Calculated properties

At the DD-PBE0 on HSE06 geometries level, an interstitial W atom ($\mathrm{W_{i}}$) in baddeleyite-type hafnium(IV) oxide (charge +3, spin 1/2, about C1 symmetry, nucleus: W with 7 O at 2.03 to 2.28 Å and 1 Hf at 2.52 Å, part of the defect and with the most spin) (remark: transition-metal guests' couplings missed their lab check; the orbital term is left out, and may be large; the isotropic part lacks core polarization) shows an axial part b of the tungsten-183 hyperfine interaction (A∥ = a$_{iso}$ + 2b) of 28.2 MHz.
At the DFT-LDA level, Ge-doped polar orthorhombic Hf$_{0.5}$Zr$_{0.5}$O$_{2}$ (Pca2₁) with Ge on 6.25% of cation sites ((111) growth plane, -1% biaxial strain, disorder represented by a single quasi-random Hf$_{15}$Zr$_{15}$Ge$_{2}$O$_{64}$ supercell) (remark: not checked against measurements) shows an average low-frequency dielectric constant at constant strain of 23.0, a low-frequency dielectric constant along the growth direction at constant strain of 24.4, a mean high-frequency relative permittivity of 5.29, an ε$_{11}$^S (static, a = long axis) of 19.3, a strain-clamped static dielectric constant ε$_{bb}$ of 24.8 and a low-frequency dielectric constant along [001], the polar axis, at constant strain of 25.0.